Calculated properties

HSE06 hybrid DFT predicts that $\mathrm{Mn_{Al}}$ in alpha-alumina (charge -1, spin 5/2, about C3 symmetry, nucleus: Al with 6 O at 1.90 to 1.93 Å, 2.76 Å from the atom with the most spin) (remark: the isotropic part lacks core polarization) has an a$_{iso}$(²⁷Al) of -0.40 MHz and an axial part b of the aluminum-27 hyperfine interaction (A∥ = A$_{iso}$ + 2b) of 0.86 MHz.
r2SCAN meta-GGA gives AlAs (aluminum arsenide) (F$\bar{4}$3m) (under a constant hydrostatic pressure of 4 GPa, in tension along [111], other stresses relaxed, stress and strain counted from the hydrostatic state) an enthalpy change ΔH at a tensile strain of 15% of 201.4 meV atom⁻¹, an enthalpy change ΔH at a tensile strain of 17.5% of 263.0 meV atom⁻¹, an enthalpy change ΔH at a tensile strain of 20% of 327.1 meV atom⁻¹ and an enthalpy change ΔH at a tensile strain of 22.5% of 390.7 meV atom⁻¹.
r2SCAN meta-GGA predicts that a Ga atom (bonded to 4 O; 2.81 Å from the defect) at an O vacancy holding one H (charge +1; as H on metal; the missing O was bonded to 2 Ga and 1 Zn; nearest metals Ga at 1.6 Å, Zn at 2.3 Å, Ga at 2.8 Å, Ga at 2.8 Å and Ga at 3.2 Å) in non-crystalline Ga-Zn oxide of metal composition Ga:Zn = 5:1 (remark: not checked against measurements; a learned potential made the glass; without the cell's charged background, about 0.2 eV higher per unit of positive charge; with the core hole its sign may differ) has an initial-state Ga 1s core-level binding energy shift relative to the Ga average in the defect-free film of 0.60 eV and a Ga 1s binding energy shift without final-state effects, relative to the same atom in the absence of the defect of 0.55 eV.
HSE06 hybrid DFT gives the $\mathrm{F_{O}}$-$\mathrm{Nb_{Hf}}$ associate in monoclinic hafnium oxide (charge +1, spin 1/2, on the O site with 3 Hf at a mean 2.08 Å, about C1 symmetry, nucleus: Nb with 6 O at 1.99 to 2.21 Å and 1 F at 2.22 Å, part of the defect and with the most spin) (remark: transition-metal guests' couplings missed their lab check; much of the isotropic part may be the PAW potential's error; the PAW potential put a test molecule's isotropic part far off; the orbital term is left out, and may be large) a principal component of A(⁹³Nb) with the smallest absolute value of -152 MHz, a ⁹³Nb principal hyperfine coupling constant of intermediate magnitude of -197 MHz, a ⁹³Nb principal hyperfine coupling constant of largest magnitude of -503 MHz and a core spin-polarization correction to the Fermi-contact hyperfine parameter a$_{iso}$ of ⁹³Nb of -50.9 MHz.
ωB97X-D3(BJ) gives the gas-phase reaction WCl5 + SiH3OH → W(OSiH3)Cl4 + HCl (second reactant: a molecular model of a lone silanol, in its smallest model; surface modeled: silica) a 298 K reaction entropy at 1 bar of -14.2 J/(mol K) and a ZPE contribution to the enthalpy of reaction of -7.3 kJ mol⁻¹.
DFT (PBEsol) predicts that an isolated [100] wire in vacuum, 0.73 nm in diameter, of Ni (nickel) (Fm$\bar{3}$m) (14 atoms per repeat) has a broken-bond fraction of the ideal bulk-truncated structure (bulk bonds ≤ 2.94 Å) of 33 % and an undercoordinated atom fraction (as cut, before relaxation) of 86 %.
ωB97M-V//ωB97X-D3(BJ) predicts that the gas-phase dissociative electron attachment e⁻ + Mn(OH)(Me-amd) → Mn(OH)⁻ + Me-amd (Me-amd: N,N'-dimethylacetamidinato) (remark: not checked against measurements) has a thermodynamic threshold (T = 0 K) of 2.79 eV.
harmonic transition-state theory on rev-vdW-DF2 predicts that the reaction TiCpCl3* + SiH3* → TiCpCl2* + SiH3Cl* on Si/Ti-terminated Ti5Si3(0001) (remark: this method missed its lab check on barriers; the program warned about an electronic state) has a log10 of the forward rate constant in s⁻¹ at 200 °C, per site at unit coverages of -10.1, a log10 of the forward rate constant in s⁻¹ at 300 °C, per site at unit coverages of -6.1 and a log10 of the forward rate constant in s⁻¹ at 400 °C, per site at unit coverages of -3.3.
harmonic transition-state theory on r2SCAN+rVV10//rev-vdW-DF2 predicts that the reaction RuHCl(CO)3* + H* → RuCl(CO)3* + H2* on Al/Ru-terminated RuAl(110) (remark: the same calculation in rev-vdW-DF2 missed its lab check on barriers; only an estimate, as no saddle converged; the slab's lower magnetic state isn't used) has a log10 of the forward rate constant in s⁻¹ at 200 °C, per site at unit coverages of -2.0, a log10 of the forward rate constant in s⁻¹ at 300 °C, per site at unit coverages of 1.0, a log10 of the forward rate constant in s⁻¹ at 400 °C, per site at unit coverages of 3.0 and a log10 of the site-normalized backward rate constant in s⁻¹ at unit coverages, 300 °C of 0.3.
PBEsol ΔSCF on HSE06 geometries predicts that a Si atom (bonded to 2 O at 1.63 Å and 2 Si at 2.32 to 2.36 Å; bonded to the added O; 1.1 Å into the Si from the interface) at a regular Si-Si bond with added O (charge 0; 0.9 Å into the Si from the interface) in a stack of Si$_4$O$_5$N$_2$ layer on the (001) surface of silicon (remark: atoms' shifts narrowly missed their lab check; one small model of the interface; the frozen core made Si's shifts 12% too large in test molecules) has a Si 2p binding energy shift with respect to the same atom without the defect of 0.53 eV, a Si 2p chemical shift due to initial-state effects, relative to the same atom in the defect-free system of 0.11 eV and a ΔE$_B$^final(Si 2p), screening term only, vs. the same atom without the defect of 0.42 eV.
r2SCAN+rVV10 predicts that perovskite SrTiO3 with 6 Pb for Sr in 8 formula units (one quasi-random cell, stress-free, space group P4mm, pseudocubic axes a ≤ b ≤ c) (remark: this method missed its lab check; the cell is polar, so this may be a frozen ferroelectric's response; omits the quantum motion that keeps real SrTiO3 non-polar) has a frequency of the a-polarised soft phonon of 69 1/cm, a soft-mode frequency along the b axis of 69 1/cm, a soft-mode frequency along the c axis of 144 1/cm, a soft-mode dielectric strength normalised to the sum over all polar phonons (E ∥ a) of 0.39, a relative contribution of the soft mode to the lattice dielectric constant along b of 0.39 and a soft-mode share of the c-axis lattice permittivity of 0.55.
r2SCAN+rVV10//rev-vdW-DF2 gives the reaction cyclo[CH2CH2CHCHCH]* → CpH* + H* on Mo/Si-terminated tetragonal MoSi2(110) (remark: the same calculation in rev-vdW-DF2 missed its lab check) an activation energy from the adsorbed reactant of 0.46 eV.
transition-state theory on HSE06-D3(BJ)//r2SCAN+rVV10 with a ωB97M-V cluster correction predicts that the etch step (*Ge)2(*GeH)Ge(OH) + H2O(g) + H2O(g) → (*Ge)(*GeH)Ge(OH)2 + *GeH + H2O(g) (H2O breaking the Ge-Ge back bond, with a second H2O as the proton's relay) on Ge(100)-2×1 with each dimer capped by one OH and one H and all OH aligned along one side of the row (at the Ge that starts bonded to O at 1.80, Ge at 2.44, Ge at 2.45 and Ge at 2.52 Å, whose 2.45 Å bond breaks, 1.28 nm² cell) (remark: r2SCAN+rVV10 missed its lab check on barriers) has a decadic logarithm of the barrier-crossing rate constant in s⁻¹ from the adsorbed state at 25 °C of -23.7, a decadic logarithm of the barrier-crossing rate constant in s⁻¹ from the adsorbed state at 250 °C of -8.6 and a decadic logarithm of the barrier-crossing rate constant in s⁻¹ from the adsorbed state at 600 °C of -0.5.
r2SCAN meta-GGA gives interstitial H in zinc-blende ZnS (F-43m) (charge -1) a 2-atom average of the Zn net atomic charge (Bader) at 1.8 Å from the defect center of 0.95 e, a 2-atom average of the Zn net atomic charge (Bader) at 2.3 Å from the defect center of 0.96 e, a 6-atom average of the S net atomic charge (Bader) at 2.8 Å from the defect center of -0.94 e, a 3-atom average of the Zn net atomic charge (Bader) at 4.5 Å from the defect center of 0.94 e and a 2-atom average of the S net atomic charge (Bader) at 4.5 Å from the defect center of -0.94 e.
RPBE//r2SCAN+rVV10 predicts that the reaction Ga(CH3)3(g) → Ga(CH3)2* + CH3* (dissociative adsorption; Ga(CH3)2 goes to the Sb atom and CH3 to the Ga atom) at two bonded surface atoms (bare Ga and bare Sb) on adsorbate-free GaSb(110) (1.58 nm² cell) (remark: not checked against measurements) has an adsorption energy prior to reaction, negative for binding of 0.19 eV and an overall reaction energy, from the separated reactants to the product of -0.04 eV.
r2SCAN+rVV10 gives a Nb adatom on Re(0001) (remark: this method missed its lab check on metal adatoms) an E$_{ads}$ (vs. isolated atom, negative = bound) of -6.160 eV.